Compound	Symmetry	System	Functional	Minimum direct band gap E_g (G0W0 on r2SCAN) [eV]	r2SCAN-based G0W0 direct–fundamental gap difference [eV]
Rb2PbSn	C2/c	start: r²SCAN	G0W0@r2SCAN	1.49	0.20